Computed values

## ZnBeSe2 (Cm, No. 8)
HSE06 results
distance from beryllium to the closest atom in its first coordination shell: 2.219 angstrom
largest Be–ligand distance in the first coordination shell: 2.280 angstrom

## Be3Hg2Se3Te2 (Cm, No. 8)
HSE06 results
distance from beryllium to the closest atom in its first coordination shell: 2.208 angstrom
largest Be–ligand distance in the first coordination shell: 2.491 angstrom